Relaxed structures from a DFT study of OOH adsorbed on Ru(0001) precovered with 5.9 C2H5 per nm²

They can include metastable forms and reference structures, such as a clean host or a free molecule. Learned potentials proposed many of the starting structures, and made any amorphous part.

A slab (C12H31O2Ru64), relaxed in rev-vdW-DF2 with the first 32 atoms held:
109
Lattice="10.8425 0 0 -5.4212 9.3898 0 0 0 25" pbc="T T F"
Ru 0 1.565 6
Ru 2.711 1.565 6
Ru 5.421 1.565 6
Ru 8.132 1.565 6
Ru -1.355 3.912 6
Ru 1.355 3.912 6
Ru 4.066 3.912 6
Ru 6.777 3.912 6
Ru -2.711 6.26 6
Ru 0 6.26 6
Ru 2.711 6.26 6
Ru 5.421 6.26 6
Ru -4.066 8.607 6
Ru -1.355 8.607 6
Ru 1.355 8.607 6
Ru 4.066 8.607 6
Ru 1.355 0.783 8.138
Ru 4.066 0.783 8.138
Ru 6.777 0.783 8.138
Ru 9.487 0.783 8.138
Ru 0 3.13 8.138
Ru 2.711 3.13 8.138
Ru 5.421 3.13 8.138
Ru 8.132 3.13 8.138
Ru -1.355 5.477 8.138
Ru 1.355 5.477 8.138
Ru 4.066 5.477 8.138
Ru 6.777 5.477 8.138
Ru -2.711 7.825 8.138
Ru 0 7.825 8.138
Ru 2.711 7.825 8.138
Ru 5.421 7.825 8.138
Ru 4.072 3.93 10.245
Ru -2.715 6.269 10.249
Ru 0.007 6.257 10.225
Ru 2.723 6.272 10.249
Ru 5.41 6.284 10.247
Ru -1.368 8.642 10.243
Ru -0.006 1.571 10.269
Ru 2.727 1.574 10.272
Ru 5.43 1.561 10.289
Ru 8.154 1.564 10.271
Ru -1.341 3.891 10.284
Ru 1.343 3.891 10.254
Ru 6.8 3.894 10.271
Ru -4.068 8.599 10.276
Ru 1.384 8.615 10.261
Ru 4.063 8.575 10.304
Ru 1.374 0.771 12.315
Ru 6.805 0.844 12.337
Ru 9.487 0.819 12.324
Ru 5.394 3.14 12.314
Ru 2.712 3.191 12.306
Ru -1.369 5.529 12.271
Ru 1.368 5.527 12.306
Ru 6.76 5.452 12.311
Ru -2.648 7.778 12.316
Ru 0.051 7.851 12.258
Ru 4.086 0.761 12.389
Ru 0.019 3.201 12.416
Ru 8.098 3.207 12.418
Ru 4.087 5.471 12.356
Ru 5.453 7.903 12.412
Ru 2.699 7.865 12.682
O 1.149 6.932 13.691
O -1.808 6.713 14.018
C 3.987 4.173 14.056
H 1.315 0.525 14.166
H 3.121 3.405 14.157
H 4.888 3.486 14.213
H 6.931 5.162 14.193
C -4.925 9.076 14.189
C 7.618 4.219 14.286
H -1.006 7.104 14.423
C 4.063 0.348 14.55
H 10.457 0.276 14.506
C 0.256 3.815 14.516
H 6.847 0.599 14.565
H -2.304 4.704 14.626
H -2.114 8.947 14.621
H 1.264 4.238 14.653
H -0.424 4.665 14.669
H 8.512 1.172 14.799
C 2.91 8.383 14.772
H -0.395 9.244 14.766
C 7.814 0.371 15.087
H 3.938 8.248 15.102
H 6.324 2.67 15.213
H -3.575 7.618 15.151
H 2.293 7.626 15.271
C 3.871 4.977 15.359
H 2.956 5.584 15.356
C -4.466 8.216 15.38
H 2.811 1.879 15.499
C 7.045 3.45 15.48
H 4.726 5.659 15.464
H 0.741 1.97 15.606
H -0.989 2.342 15.556
C 0.011 2.789 15.618
C 3.766 1.355 15.652
H 5.582 7.518 15.676
H 4.547 2.116 15.774
H 7.867 2.958 16.017
H 7.578 0.503 16.163
H 6.561 4.134 16.199
H 3.846 4.312 16.242
H -4.249 8.851 16.259
H 3.688 0.827 16.622
H 0.089 3.278 16.608

A slab (C12H31O2Ru64), relaxed in rev-vdW-DF2 with the first 32 atoms held:
109
Lattice="10.8425 0 0 -5.4212 9.3898 0 0 0 25" pbc="T T F"
Ru 0 1.565 6
Ru 2.711 1.565 6
Ru 5.421 1.565 6
Ru 8.132 1.565 6
Ru -1.355 3.912 6
Ru 1.355 3.912 6
Ru 4.066 3.912 6
Ru 6.777 3.912 6
Ru -2.711 6.26 6
Ru 0 6.26 6
Ru 2.711 6.26 6
Ru 5.421 6.26 6
Ru -4.066 8.607 6
Ru -1.355 8.607 6
Ru 1.355 8.607 6
Ru 4.066 8.607 6
Ru 1.355 0.783 8.138
Ru 4.066 0.783 8.138
Ru 6.777 0.783 8.138
Ru 9.487 0.783 8.138
Ru 0 3.13 8.138
Ru 2.711 3.13 8.138
Ru 5.421 3.13 8.138
Ru 8.132 3.13 8.138
Ru -1.355 5.477 8.138
Ru 1.355 5.477 8.138
Ru 4.066 5.477 8.138
Ru 6.777 5.477 8.138
Ru -2.711 7.825 8.138
Ru 0 7.825 8.138
Ru 2.711 7.825 8.138
Ru 5.421 7.825 8.138
Ru 4.073 3.931 10.246
Ru 0.006 6.254 10.229
Ru 5.41 6.288 10.246
Ru -1.366 8.64 10.245
Ru -0.007 1.573 10.275
Ru 2.728 1.571 10.268
Ru 5.43 1.561 10.29
Ru 8.153 1.564 10.268
Ru -1.345 3.894 10.279
Ru 1.34 3.894 10.252
Ru 6.798 3.896 10.266
Ru -2.712 6.268 10.251
Ru 2.721 6.272 10.251
Ru -4.066 8.597 10.281
Ru 1.384 8.614 10.261
Ru 4.065 8.576 10.306
Ru 1.378 0.765 12.31
Ru 6.804 0.842 12.335
Ru 9.485 0.818 12.323
Ru 5.397 3.141 12.309
Ru 2.721 3.195 12.289
Ru -1.362 5.523 12.283
Ru 1.367 5.525 12.312
Ru 6.759 5.452 12.307
Ru -2.641 7.769 12.322
Ru 0.053 7.849 12.26
Ru 4.084 0.761 12.39
Ru 0.015 3.173 12.405
Ru 8.096 3.209 12.412
Ru 4.086 5.476 12.352
Ru 5.455 7.907 12.422
Ru 2.699 7.864 12.68
O 1.152 6.934 13.7
O -1.779 6.679 14.028
C 3.985 4.205 14.067
H 1.349 0.522 14.18
H 3.143 3.427 14.159
H 4.897 3.541 14.219
H 6.897 5.185 14.18
C -4.907 9.1 14.21
C 7.574 4.23 14.266
H -0.964 7.051 14.426
H 10.488 0.313 14.539
H 6.864 0.639 14.534
C 0.54 3.467 14.512
C 4.071 0.342 14.553
H 1.383 2.762 14.591
H 0.973 4.478 14.625
H -2.344 4.71 14.601
H -2.074 8.912 14.629
H 8.532 1.204 14.779
C 2.914 8.411 14.761
H -0.368 9.274 14.757
C 7.827 0.406 15.063
H -3.577 7.604 15.144
H 3.942 8.272 15.091
H 6.275 2.673 15.173
H 2.293 7.664 15.268
C 3.844 5.009 15.367
H 2.914 5.594 15.355
C -4.455 8.217 15.387
C 6.986 3.459 15.45
H 4.681 5.71 15.479
H 2.748 1.778 15.565
C 3.749 1.331 15.667
H -0.891 2.248 15.651
C -0.376 3.216 15.702
H 5.583 7.531 15.686
H 4.472 2.152 15.751
H -1.13 4.004 15.821
H 7.799 2.968 15.999
H 7.579 0.544 16.135
H 6.485 4.139 16.162
H 3.825 4.345 16.25
H -4.214 8.839 16.27
H 3.76 0.802 16.639
H 0.225 3.212 16.631

A slab (C12H31O2Ru64), relaxed in rev-vdW-DF2 with the first 32 atoms held:
109
Lattice="10.8425 0 0 -5.4212 9.3898 0 0 0 25" pbc="T T F"
Ru 0 1.565 6
Ru 2.711 1.565 6
Ru 5.421 1.565 6
Ru 8.132 1.565 6
Ru -1.355 3.912 6
Ru 1.355 3.912 6
Ru 4.066 3.912 6
Ru 6.777 3.912 6
Ru -2.711 6.26 6
Ru 0 6.26 6
Ru 2.711 6.26 6
Ru 5.421 6.26 6
Ru -4.066 8.607 6
Ru -1.355 8.607 6
Ru 1.355 8.607 6
Ru 4.066 8.607 6
Ru 1.355 0.783 8.138
Ru 4.066 0.783 8.138
Ru 6.777 0.783 8.138
Ru 9.487 0.783 8.138
Ru 0 3.13 8.138
Ru 2.711 3.13 8.138
Ru 5.421 3.13 8.138
Ru 8.132 3.13 8.138
Ru -1.355 5.477 8.138
Ru 1.355 5.477 8.138
Ru 4.066 5.477 8.138
Ru 6.777 5.477 8.138
Ru -2.711 7.825 8.138
Ru 0 7.825 8.138
Ru 2.711 7.825 8.138
Ru 5.421 7.825 8.138
Ru 0.022 6.251 10.242
Ru 2.719 6.253 10.234
Ru 5.405 6.254 10.25
Ru 2.718 1.546 10.266
Ru 0.016 1.56 10.274
Ru 5.427 1.584 10.281
Ru 8.13 1.585 10.269
Ru -1.363 3.911 10.281
Ru 1.358 3.929 10.251
Ru 4.083 3.924 10.278
Ru 6.782 3.898 10.284
Ru -2.709 6.266 10.274
Ru -4.052 8.612 10.256
Ru -1.366 8.612 10.276
Ru 1.37 8.604 10.268
Ru 4.066 8.609 10.266
Ru 4.071 0.78 12.319
Ru 6.777 0.753 12.317
Ru 9.494 0.788 12.307
Ru 0.011 3.129 12.304
Ru 2.705 3.152 12.302
Ru -1.324 5.497 12.309
Ru 6.74 5.488 12.312
Ru -0.01 7.81 12.31
Ru 5.418 7.831 12.304
Ru 1.388 0.877 12.378
Ru 5.383 3.11 12.408
Ru 8.141 3.143 12.417
Ru 1.333 5.53 12.352
Ru 4.08 5.552 12.376
Ru -2.714 7.849 12.393
Ru 2.704 7.906 12.359
C 1.361 2.26 14.075
C 0.176 6.124 14.063
C 5.178 6.302 14.077
H 5.509 7.424 14.122
H 6.941 0.392 14.213
H 0.403 2.911 14.167
H 2.184 3.074 14.153
H -0.883 5.674 14.186
H 6.185 5.766 14.208
H -0.02 7.251 14.219
C 2.372 9.009 14.198
H 9.537 1.053 14.318
O 8.002 3.355 14.357
C 5.094 3.043 14.563
C -2.755 8.026 14.575
H 4.097 3.477 14.724
H -3.717 8.535 14.724
H 1.915 8.231 14.835
H -1.988 8.782 14.809
C 8.965 0.28 14.913
H 5.837 3.781 14.897
H 4.747 0.899 14.98
O -1.565 3.483 15.182
H -3.006 5.911 15.217
H 4.28 8.933 15.258
C 5.234 1.79 15.419
H 0.915 4.581 15.412
C 0.876 5.677 15.357
H 1.903 6.052 15.396
C 1.429 1.624 15.474
C 4.513 6.185 15.459
H 3.686 6.901 15.535
H 0.648 0.865 15.61
H 2.402 1.146 15.633
H 6.292 1.542 15.585
H 4.117 5.179 15.639
C -2.636 6.88 15.587
H 8.634 0.89 15.773
H -1.596 6.723 15.904
H -1.97 3.843 15.997
H 1.29 2.389 16.259
H 0.343 6.037 16.257
H 5.234 6.412 16.266
H 4.776 1.946 16.415
H -3.205 7.121 16.505

A slab (C12H31O2Ru64), relaxed in rev-vdW-DF2 with the first 32 atoms held:
109
Lattice="10.8425 0 0 -5.4212 9.3898 0 0 0 25" pbc="T T F"
Ru 0 1.565 6
Ru 2.711 1.565 6
Ru 5.421 1.565 6
Ru 8.132 1.565 6
Ru -1.355 3.912 6
Ru 1.355 3.912 6
Ru 4.066 3.912 6
Ru 6.777 3.912 6
Ru -2.711 6.26 6
Ru 0 6.26 6
Ru 2.711 6.26 6
Ru 5.421 6.26 6
Ru -4.066 8.607 6
Ru -1.355 8.607 6
Ru 1.355 8.607 6
Ru 4.066 8.607 6
Ru 1.355 0.783 8.138
Ru 4.066 0.783 8.138
Ru 6.777 0.783 8.138
Ru 9.487 0.783 8.138
Ru 0 3.13 8.138
Ru 2.711 3.13 8.138
Ru 5.421 3.13 8.138
Ru 8.132 3.13 8.138
Ru -1.355 5.477 8.138
Ru 1.355 5.477 8.138
Ru 4.066 5.477 8.138
Ru 6.777 5.477 8.138
Ru -2.711 7.825 8.138
Ru 0 7.825 8.138
Ru 2.711 7.825 8.138
Ru 5.421 7.825 8.138
Ru 2.71 1.572 10.245
Ru 4.067 3.935 10.238
Ru 1.359 8.637 10.238
Ru -0.006 1.583 10.279
Ru 5.447 1.571 10.261
Ru 8.137 1.577 10.271
Ru -1.352 3.91 10.281
Ru 1.331 3.925 10.265
Ru 6.802 3.895 10.285
Ru 0.009 6.245 10.264
Ru -2.71 6.257 10.261
Ru 2.721 6.253 10.259
Ru 5.436 6.264 10.261
Ru -4.059 8.579 10.277
Ru -1.369 8.602 10.253
Ru 4.094 8.595 10.272
Ru 1.366 0.786 12.276
Ru 4.064 0.763 12.29
Ru 9.487 0.759 12.332
Ru 5.402 3.135 12.305
Ru 2.712 3.171 12.275
Ru 2.703 7.849 12.284
Ru 0.012 7.863 12.264
Ru 6.777 0.75 12.383
Ru 0 3.097 12.417
Ru 8.073 3.178 12.44
Ru 4.083 5.432 12.364
Ru -1.334 5.525 12.358
Ru 1.374 5.503 12.433
Ru 6.777 5.456 12.35
Ru -2.71 7.914 12.368
Ru 5.383 7.884 12.4
C 3.973 4.039 14.036
H 3.046 3.329 14.111
H 4.828 3.272 14.135
H 0.392 8.041 14.133
C 1.287 8.772 14.072
C -2.512 9.23 14.116
H 9.549 0.344 14.218
H 3.848 0.528 14.193
H 6.815 5.102 14.233
O 1.368 5.708 14.216
H 2.157 8.027 14.156
H 2.091 0.584 14.285
C 7.442 4.112 14.306
O -1.185 5.849 14.287
C 4.929 8.893 14.27
H -0.207 5.78 14.515
H 0.386 0.062 14.617
C 0.426 2.891 14.557
H -2.435 4.535 14.614
H 1.175 2.089 14.673
H 0.955 3.837 14.746
H 3.61 7.391 15.222
H 5.98 2.754 15.327
H -1.656 7.631 15.349
H 9.486 1.91 15.408
C 3.92 4.679 15.427
C 4.479 8.021 15.444
C -2.453 8.383 15.395
C 6.872 3.364 15.508
H 3.029 5.316 15.497
H -3.396 7.83 15.517
C 1.245 9.388 15.476
H 5.775 0.629 15.601
C -0.639 2.713 15.628
H 4.816 5.281 15.61
H 7.55 0.621 15.658
H 5.301 7.346 15.726
H -1.202 3.643 15.775
H 7.641 2.685 15.89
H 3.859 3.906 16.214
H 1.215 8.596 16.245
H 6.638 4.069 16.326
H 4.245 8.641 16.329
H -2.315 9.024 16.285
H -0.16 2.467 16.595

A slab (C12H31O2Ru64), relaxed in rev-vdW-DF2 with the first 32 atoms held:
109
Lattice="10.8425 0 0 -5.4212 9.3898 0 0 0 25" pbc="T T F"
Ru 0 1.565 6
Ru 2.711 1.565 6
Ru 5.421 1.565 6
Ru 8.132 1.565 6
Ru -1.355 3.912 6
Ru 1.355 3.912 6
Ru 4.066 3.912 6
Ru 6.777 3.912 6
Ru -2.711 6.26 6
Ru 0 6.26 6
Ru 2.711 6.26 6
Ru 5.421 6.26 6
Ru -4.066 8.607 6
Ru -1.355 8.607 6
Ru 1.355 8.607 6
Ru 4.066 8.607 6
Ru 1.355 0.783 8.138
Ru 4.066 0.783 8.138
Ru 6.777 0.783 8.138
Ru 9.487 0.783 8.138
Ru 0 3.13 8.138
Ru 2.711 3.13 8.138
Ru 5.421 3.13 8.138
Ru 8.132 3.13 8.138
Ru -1.355 5.477 8.138
Ru 1.355 5.477 8.138
Ru 4.066 5.477 8.138
Ru 6.777 5.477 8.138
Ru -2.711 7.825 8.138
Ru 0 7.825 8.138
Ru 2.711 7.825 8.138
Ru 5.421 7.825 8.138
Ru 4.066 3.931 10.246
Ru 2.714 6.268 10.247
Ru 5.418 6.264 10.244
Ru -0.006 1.58 10.269
Ru 2.719 1.565 10.274
Ru 5.424 1.566 10.283
Ru 8.145 1.573 10.271
Ru -1.355 3.892 10.27
Ru 1.334 3.923 10.272
Ru 6.795 3.895 10.281
Ru -2.719 6.257 10.254
Ru 0.029 6.25 10.252
Ru -4.067 8.591 10.271
Ru -1.349 8.637 10.261
Ru 1.368 8.606 10.271
Ru 4.08 8.588 10.257
Ru 1.343 0.75 12.295
Ru 6.772 0.791 12.334
Ru 9.482 0.797 12.305
Ru 5.381 3.148 12.321
Ru 2.715 3.166 12.292
Ru -1.336 5.526 12.276
Ru 4.067 5.463 12.347
Ru 6.774 5.453 12.33
Ru -2.7 7.819 12.288
Ru -0.05 7.8 12.292
Ru 4.044 0.773 12.387
Ru -0.014 3.09 12.421
Ru 8.107 3.219 12.418
Ru 1.371 5.511 12.443
Ru 2.707 7.891 12.377
Ru 5.421 7.879 12.363
O -1.043 6.798 13.95
C 3.997 4.156 14.045
H 1.087 0.395 14.191
H 4.848 3.389 14.169
H 3.072 3.474 14.16
H 7.029 5.278 14.207
O 1.194 5.632 14.226
C -5.158 8.989 14.181
H 6.512 0.706 14.278
C 7.687 4.31 14.278
H 10.199 0.201 14.425
H -0.24 6.359 14.39
C 3.879 0.253 14.505
C 0.451 2.917 14.547
C 2.406 8.273 14.47
H 1.291 2.206 14.576
H -2.202 4.756 14.603
H -2.369 8.908 14.566
H 0.882 3.919 14.7
H -0.648 9.031 14.691
H 8.199 1.015 14.839
H 1.673 7.516 14.78
C 7.392 0.273 14.869
H 3.363 8.014 14.947
H 6.206 2.959 15.222
H -3.91 7.534 15.258
C 3.995 4.926 15.372
H 3.144 5.62 15.393
C 6.028 8.141 15.416
C 7.093 3.551 15.469
H 4.93 5.487 15.483
C 3.727 1.249 15.646
H 2.839 1.893 15.563
H 9.777 1.728 15.652
H 4.604 1.904 15.745
C -0.458 2.641 15.732
H 5.203 7.458 15.656
H 6.945 0.308 15.884
H 7.83 2.853 15.875
H -1.13 3.488 15.921
H 3.901 4.239 16.232
H 6.822 4.246 16.284
H -4.646 8.784 16.299
H 3.633 0.701 16.604
H 0.16 2.522 16.642

A slab (C12H31O2Ru64), relaxed in rev-vdW-DF2 with the first 32 atoms held:
109
Lattice="10.8425 0 0 -5.4212 9.3898 0 0 0 25" pbc="T T F"
Ru 0 1.565 6
Ru 2.711 1.565 6
Ru 5.421 1.565 6
Ru 8.132 1.565 6
Ru -1.355 3.912 6
Ru 1.355 3.912 6
Ru 4.066 3.912 6
Ru 6.777 3.912 6
Ru -2.711 6.26 6
Ru 0 6.26 6
Ru 2.711 6.26 6
Ru 5.421 6.26 6
Ru -4.066 8.607 6
Ru -1.355 8.607 6
Ru 1.355 8.607 6
Ru 4.066 8.607 6
Ru 1.355 0.783 8.138
Ru 4.066 0.783 8.138
Ru 6.777 0.783 8.138
Ru 9.487 0.783 8.138
Ru 0 3.13 8.138
Ru 2.711 3.13 8.138
Ru 5.421 3.13 8.138
Ru 8.132 3.13 8.138
Ru -1.355 5.477 8.138
Ru 1.355 5.477 8.138
Ru 4.066 5.477 8.138
Ru 6.777 5.477 8.138
Ru -2.711 7.825 8.138
Ru 0 7.825 8.138
Ru 2.711 7.825 8.138
Ru 5.421 7.825 8.138
Ru 2.715 1.584 10.245
Ru 5.416 1.555 10.243
Ru 1.38 3.904 10.246
Ru 4.058 3.929 10.249
Ru -2.697 6.267 10.245
Ru -1.342 8.591 10.243
Ru -0.02 1.554 10.279
Ru 8.155 1.555 10.268
Ru -1.372 3.917 10.265
Ru 6.791 3.911 10.272
Ru -0.021 6.272 10.283
Ru 2.737 6.254 10.277
Ru 5.414 6.253 10.285
Ru -4.047 8.603 10.269
Ru 1.357 8.588 10.261
Ru 4.073 8.604 10.296
Ru 1.37 0.805 12.309
Ru 4.033 0.756 12.311
Ru 6.754 0.84 12.294
Ru -0.019 3.137 12.294
Ru 5.415 3.072 12.312
Ru 1.368 5.45 12.284
Ru 6.815 5.457 12.305
Ru 5.483 7.836 12.338
Ru 2.677 7.856 12.337
Ru 9.503 0.791 12.415
Ru 2.74 3.064 12.359
Ru -1.247 5.467 12.394
Ru 4.084 5.459 12.404
Ru -2.732 7.793 12.37
Ru 0.076 7.856 12.4
Ru 8.055 3.123 12.464
O 6.642 2.267 13.743
O 7.739 4.54 14.018
H 1.772 1.019 14.145
C 2.669 1.763 14.073
C -0.038 4.718 14.073
H 3.576 1.054 14.207
H 0.039 3.563 14.168
H 1.076 5.001 14.152
C -3.76 7.54 14.249
H 6.007 7.954 14.248
H 2.309 8.099 14.237
C 1.169 7.897 14.292
H 6.958 6.466 14.422
H 7.097 4.001 14.534
C 9.283 1.058 14.577
C 3.98 5.603 14.582
H 8.214 0.884 14.748
H 1.146 6.884 14.71
H 9.424 2.139 14.75
H 2.978 5.191 14.787
H 3.915 6.68 14.804
H 6.122 0.528 15.071
H 5.216 3.915 15.275
C 2.569 2.47 15.434
C -0.59 5.128 15.447
C 0.662 8.863 15.372
H 0.326 0.471 15.535
H 1.677 3.111 15.477
C 4.979 4.958 15.54
H -0.646 6.221 15.529
C -3.123 8.068 15.538
H 4.507 8.589 15.549
H -2.837 9.123 15.511
C 10.088 0.287 15.611
H 3.449 3.092 15.61
H -1.599 4.726 15.587
H 5.925 5.513 15.592
H -0.384 8.627 15.614
H -2.217 7.484 15.743
H 2.495 1.745 16.264
H 0.061 4.761 16.261
H 1.251 8.75 16.301
H -3.806 7.927 16.396
H 9.782 0.597 16.629
H 4.569 4.948 16.568
